DFT results

At the ωB97M-V/C-PCM//B3LYP-D4 level, aqueous Ge-O scission with the HF/H3O⁺ pair as the etchant (GeCl2(OH)-OGeH3 cluster for GeO2) (3 more waters included explicitly, 1 mol dm⁻³ etchant with its components already associated, proceeds associatively) (remark: this method missed its lab check) shows a Gibbs energy barrier at 25 °C (largest rise from the reactants or any minimum reached first) of 61.6 kJ/mol and a log10 of the Eyring rate per bond in s⁻¹ (25 °C, 1 mol/L of preassociated etchant) of 2.0.

At the RPBE//r²SCAN+rVV10 level, the reaction Hf(NMe2)4 → C8H23HfN4* + H* (by C-H scission; Hf(NMe2)4 = tetrakis(dimethylamido)hafnium) on clean Pt(111) (surface cell area 1.07 nm²) (remark: not checked against measurements; its electronic state is in doubt) shows a reaction energy (from the separated reactants to the adsorbed products) of 0.07 eV.

According to rev-vdW-DF2//r²SCAN+rVV10, acetylacetone (enol) adsorbed on bare monoclinic HfO2(-111) (coverage 0.76 per nm², intact) (remark: at best metastable, as a reacted form is lower in r2SCAN+rVV10) has an adsorption energy (negative if bound) of -1.72 eV.

According to rev-vdW-DF2//r²SCAN+rVV10, tricarbonyl(2,3-dimethylbutadiene)ruthenium adsorbed on α-cristobalite SiO2(101) with 2.4 OSiMe3 and 2.4 OH per nm² (coverage 0.61 per nm², intact) (remark: not checked against measurements; distant slab atoms move, so it may depend on the cell's size; one of several forms of this termination) has an adsorption energy (negative if bound) of -0.55 eV.

At the rev-vdW-DF2//r²SCAN+rVV10 level, the reaction H2O(g) → O(surface) + H2(g) on initially bare Al(111), after adsorbing 10.9 O per nm² (0.83 nm² cell) (remark: r2SCAN+rVV10 missed its lab check) shows a mean reaction energy (from zero up to this coverage) of -2.34 eV.

According to BEEF-vdW on rev-vdW-DF2 geometries, an ordered monolayer of the amine C4H11N (R-NH2 → RNH2*, R = butyl) on bare α-Al2O3(0001) (remark: this kind of calculation missed its lab check) has a packing density with the lowest energy per molecule (out of 2.56, 3.41 and 5.11) of 2.56 molecules/nm².

At the HSE06 on r²SCAN geometries level, an O vacancy (charge +1; the missing O was bonded to 2 In and 1 Ga; nearest metals Ga at 1.8 Å, In at 2.3 Å, In at 2.4 Å, Ga at 3.2 Å and In at 3.4 Å) in amorphous InGaZnO4 of low density (5.24 g/cm³) (remark: not checked against measurements; a learned potential made the glass; this form is never the stable one in HSE06) shows a standard deviation of the whole ESR pattern from In, Ga and H hyperfine splittings of 88.8 mT, a standard deviation of the whole ESR pattern from In, Ga and H hyperfine splittings (without the nucleus that adds most) of 21.9 mT and a participation ratio of the spin (as a share of a cell of about 170 atoms) of 0.030.

At the rev-vdW-DF2 level, SiI3 adsorbed on the Co/Si-terminated CoSi(100) surface (remark: some starts fell apart, so it may be short-lived) shows a shortest bond from adsorbate I to surface Co of 2.60 Å, a shortest bond from adsorbate Si to surface Co of 2.18 Å and a longest I-Si bond length within the adsorbate of 2.84 Å.

According to ωB97X-D3(BJ), the encounter complex of Co(CO)3 and SiH2Cl2 en route to the oxidative-addition product Co(SiH2Cl)Cl(CO)3 in the gas phase (S = 1/2) has an entropy at 298 K and 1 bar relative to the separated reactants of -160.3 J/(mol K), a Co-H distance (additional bond between the two reactants) of 1.53 Å, a Co-H Mayer bond order (additional bond between the two reactants) of 0.53, a total Hirshfeld charge on the first reactant's atoms of 0.17 e and a net spin population on the first reactant's atoms of 1.02.

At the HSE06 level, a missing N atom near the SiO2-on-Si3N4 interface (interface 1, depth 5.8 Å into a-Si3N4, 3 silicon neighbors) (remark: one site in one model) shows a net spin moment (charge state +3) of 0.00 μB and a shortest distance across the vacancy, Si-Si (charge state +3) of 2.36 Å.

According to r2SCAN, strontium-doped tetragonal ZrO2 (space group P42/nmc) with Sr on 3.12% of its cation sites and compensating vacancies on 1.56% of its O sites (coherent with the (111) plane of the polar phase at 0% biaxial strain, in its own most stable orientation, one SQS supercell (Zr31SrO63)) (remark: not checked against measurements) has a mean optical permittivity of 5.00.

At the r²SCAN ΔSCF on r²SCAN+rVV10 geometries level, a C atom (bonded to 3 H and C) of intact adsorbed BuSH on clean Mo(110) (0.89 nm⁻² coverage) (remark: its lab check passed, but had no case like this; at best metastable, as a reacted form is lower; the hole is probably overscreened in this small cell) shows a core-level C 1s binding energy (from the Fermi level, calibrated to one measured line) of 285.03 eV.

At the ωB97M-V//ωB97X-D3(BJ) level, the encounter complex of W(CO)5 and NH3 en route to the oxidative-addition product WH(NH2)(CO)5 in the gas phase (in the singlet electronic state) (remark: not checked against measurements) shows an enthalpy at 298 K relative to the separated reactants of -132.6 kJ/mol.

At the HSE06 level, Ru_Al in ordered In0.125Al0.875N [Cm] (ordered compound, not a random alloy, Wyckoff site 4b, 4 × N at d_avg = 1.90 Å) shows an emission width at 300 K (hole capture at charge 0) of 0.58 eV.

According to harmonic transition-state theory on rev-vdW-DF2, CH3CH(CH3)NCHCNC(CH2)CH3(a) → CH3CH(CH3)NCHC(a) + CH3C(CH2)N(a) at the Si-terminated NiSi2(111) surface (remark: this method missed its lab check on barriers) has a log10 of the forward rate constant in s⁻¹ (200 °C) of 2.7, a log10 of the forward rate constant in s⁻¹ (300 °C) of 4.5, a log10 of the forward rate constant in s⁻¹ (400 °C) of 5.8 and a log10 of the backward rate constant in s⁻¹ (300 °C, per site at unit coverages) of 3.7.

At the r2SCAN level, polar o-HfO2 co-doped on the cation sublattice with Lu (6.25%) and Ta (6.25%) (stress-free, one Hf28Lu2Ta2O64 SQS, homogeneous ferroelectric reversal, oxygen shifting across the cation planes via the Pbcm phase) (remark: not checked against measurements) shows a switching barrier of 176.0 meV per formula unit, an energy of the reversed state relative to the start, with the dopants left in place of 0.2 meV per formula unit and a spontaneous polarization (half the charge switched along c) of 69.2 μC/cm².

At the rev-vdW-DF2 level, the reaction NbF5* + SiI3* → NbF4* + SiFI3* on Si-terminated NbSi2(10-12) (remark: this method puts whole depositions too far uphill) shows a reaction energy (each species adsorbed separately) of 0.21 eV.

At the LDA level, polar orthorhombic (Pca21) ZrO2 with N on 3.12% of the anion sites and compensating vacancies on 1.56% of the O sites ((001) film at -2% biaxial strain, Zr32O61N2 cell, single domain, axis 1 the long one and 3 along the polarization as counted from fluorite) (remark: not checked against measurements) shows an elastic constant C11 of 449 GPa, an elastic constant C22 of 400 GPa, an elastic constant C33 of 425 GPa, an elastic constant C23 of 159 GPa, an elastic constant C13 of 153 GPa and an elastic constant C12 of 214 GPa.

At the PBEsol on HSE06 geometries level, a vacancy of Si in HfSiO4 [I41/amd] (charge 0, spin 1, about C1 symmetry, nucleus: O with 1 O at 1.21 Å and 2 Hf at 2.39 to 2.64 Å, 1.21 Å from the atom with the most spin) (remark: a lower, rearranged state exists; the state is in doubt) shows an isotropic ¹⁷O hyperfine coupling a of -11.6 MHz, an axial ¹⁷O hyperfine coupling b (A∥ = a + 2b) of 31.2 MHz, a quadrupole coupling eQVzz/h of ¹⁷O of -10.4 MHz and a net spin on the atom (in its Voronoi cell) of 0.715 electrons.

At the harmonic transition-state theory on optB88-vdW//rev-vdW-DF2 level, the reaction CH3CHCH* → CH3CCH* + H* on Ru/Si-terminated CsCl-type RuSi(110) (remark: the same calculation in rev-vdW-DF2 missed its lab check on barriers) shows a log10 of the forward rate constant in s⁻¹ (200 °C) of 5.1, a log10 of the forward rate constant in s⁻¹ (300 °C) of 6.6, a log10 of the forward rate constant in s⁻¹ (400 °C) of 7.6 and a log10 of the backward rate constant in s⁻¹ (300 °C, per site at unit coverages) of 9.2.

According to one-shot HSE06 on r²SCAN+rVV10 orbitals and geometries, a substrate-free Hf0.5Zr0.5O2 film 6 cation layers thick, cut parallel to the (010) plane of the antipolar Pbca crystal (-1.5% equibiaxial strain, adsorbate-free, plane-by-plane Hf/Zr alternation, hkl relative to a 10.0 × 5.2 × 5.1 Å cell) (remark: not checked against measurements; the k-mesh can miss a band edge) has an electron affinity (from the bulk band edge, face with the higher vacuum level) of 3.38 eV and an electron affinity (from the bulk band edge, face with the lower vacuum level) of 3.18 eV.

At the HSE06 on r²SCAN geometries level, an O atom (bonded to 2 In and 2 Ga at 1.89 to 2.30 Å) in a-In–Ga–Zn–O with cation ratio In:Ga:Zn = 4:2:3 (quenched structure 1, no defects) (remark: such values missed their lab check; a learned potential made the glass) shows a quadrupole coupling C_Q of ¹⁷O of 3.33 MHz.

At the RPBE//r²SCAN+rVV10 level, the reaction Ti* + 4 F* → Ti vacancy + TiF4(g) at a top Ti atom (originally bonded to 4 O and 2 F) on fluorinated anatase TiO2(101) surface bearing 10.3 F per nm² (1.16 nm² supercell) (remark: not checked against measurements) shows a desorption energy of the etch product of 1.17 eV.

At the r2SCAN level, Ge on Co's site in fluorite-type CoSi2 [Fm-3m] (remark: not checked against measurements) shows an isotropic principal value of the elastic dipole (positive if it expands the crystal) of 13.0 eV.

According to PBEsol, a stack of amorphous HfO2 between TiN(111) electrodes with 5.2 more O per nm² (interface 2) (remark: one small model of the interface; the same calculation in HSE06 failed its lab check on electron barriers) has a hole barrier from the Fermi level to the oxide's VBM of 3.35 eV.

According to r²SCAN-D4//ωB97X-D3(BJ), gaseous Al(NH3) (name: amminealuminium) (remark: not checked against measurements; a structure keeps a stray imaginary mode) has a vertical ionization energy of 5.11 eV, an adiabatic ionization energy of 5.13 eV and an adiabatic electron affinity (the anion is in loosely held pieces) of 0.25 eV.

At the transition-state theory on RPBE//r²SCAN+rVV10 level, the etch step (*Si)3Si• + SF4(g) → (*Si)3SiF + SF3(g) (the dangling bond taking F from SF4) on Si(111):F with one F per top Si (1.15 nm² supercell) (remark: r2SCAN+rVV10 missed its lab check on barriers; semilocal DFT tends to lower or remove radicals' barriers) shows a log10 of the rate of crossing the barrier in s⁻¹ (from the gas at 1 Torr, per free site, 25 °C) of -3.8, a log10 of the rate of crossing the barrier in s⁻¹ (from the gas at 1 Torr, per free site, 250 °C) of -1.3 and a log10 of the rate of crossing the barrier in s⁻¹ (from the gas at 1 Torr, per free site, 600 °C) of 0.2.

At the HSE06 level, H interstitial near the interfaces of HfO2 on SiO2 on Si(110) (1.7 Å into the amorphous HfO2 from interface 3, the second interface of SiO2 with HfO2, bonded to 1 O at charge +1, bonded to 2 Hf at charge -1) (remark: one site in one model) shows a net spin moment (charge state 0) of 1 μB, an intrinsic atomic orbital (IAO) charge of the H atom (charge state 0) of 0.01 e and a largest Hirshfeld spin of one atom, on H (charge state 0) of 0.68 μB.

At the transition-state theory on r²SCAN+rVV10 level, the reaction [C6H5S]* + Ru(tmm)(CO)3 → [C6H5S]Ru(tmm)(CO)2* + CO (Ru(tmm)(CO)3 = tricarbonyl(trimethylenemethane)ruthenium) at a full inhibitor layer of benzenethiol (bound by PhSH + NH2* → C6H5S* + NH3; 3.4 per nm²), less one molecule per cell, on a-Si3N4 with 4.3 NH2/nm² and 4.3 NH/nm² (surface cell area 1.16 nm², p = 10 Pa) (remark: not checked against measurements; its edge-sharing tetrahedra may be unusually reactive; no saddle was found; one patch of a glass that a learned potential made; the products lie above the transition state; the slab has a lower form; with estimated vibrations) shows a log10 of the reaction probability per collision (250 °C) of -19.6.

At the r²SCAN with semicore states level, a Ga atom (bonded to 5 O at 1.88 to 2.11 Å) in a-In–Ga–Zn–O with cation ratio In:Ga:Zn = 2:3:1 (quenched structure 1, no defects) (remark: such values missed their lab check; a learned potential made the glass) shows a quadrupole coupling C_Q of ⁷¹Ga of -9.7 MHz.

According to r²SCAN+rVV10, the reaction Si-N + H2O → Si-OH + H-N of one molecule with one Si-N bond in a-SiOCN (11 at.% H, Si40O40N18C10H14 supercell) (at one 1.68 Å bond picked for a low transition state, with the attacked Si bonded to 3 O and 1 N, and the leaving N to 1 H and 2 Si at angles of 118° and 125° to the bond, with the molecule beside it, before it reacts) (remark: the glass is a bond-switching model) has a distance from the attacked Si to the leaving N of 1.67 Å, a distance from the attacked Si to the molecule's O of 3.17 Å, a distance from the molecule's O to the transferred H of 0.97 Å and a distance from the leaving N to the transferred H of 3.24 Å.

According to harmonic transition-state theory on optB88-vdW//rev-vdW-DF2, the reaction CH2OH* → CHOH* + H* on Ir(211) (remark: the same calculation in rev-vdW-DF2 missed its lab check on barriers; no saddle, as the path falls straight to the products) has a log10 of the forward rate constant in s⁻¹ (200 °C) of 11.1, a log10 of the forward rate constant in s⁻¹ (300 °C) of 11.4, a log10 of the forward rate constant in s⁻¹ (400 °C) of 11.6 and a log10 of the backward rate constant in s⁻¹ (300 °C, per site at unit coverages) of 5.8.